First-principles data

[r²SCAN] bixbyite In2O3 (space group Ia-3), N on O's site next to Sn on In's site, charge +1, C1 symmetry: length of the defect's N-Sn bond = 2.120 Å, total spin magnetic moment = 1 Bohr magnetons